Simulation summary

## Sn4CdSeTe4 (space group R3m)
HSE06 results
remark: doubtful: the gap is so narrow that the bands may be inverted
mean electron effective mass: 0.13 electron masses

## Mg2AsN3 (space group Cmc2_1, orthorhombic)
LDA results
mean electron effective mass: 0.28 electron masses

## La4Lu2O9 (space group P-3m1)
r2SCAN+D3(BJ)-ATM results
remark: doubtful
mean electron effective mass: 1.57 electron masses

## Ag2CuPSe4 (space group I-4, tetragonal)
r²SCAN results
mean electron effective mass: 0.10 electron masses

## K2HfF4Br2 (space group C2/m, monoclinic)
GGA-PBEsol results
mean electron effective mass: 0.50 electron masses

## KLiCdS2 (space group P3m1, trigonal)
MS1 results
mean electron effective mass: 0.26 electron masses

## Mg2SbAsO6 (space group Cmcm, orthorhombic)
r2SCAN+D4 results
mean electron effective mass: 0.84 electron masses

## Cu2GaBTe2Se2 (space group C2, monoclinic)
PBEsol+D3(BJ) results
mean electron effective mass: 0.21 electron masses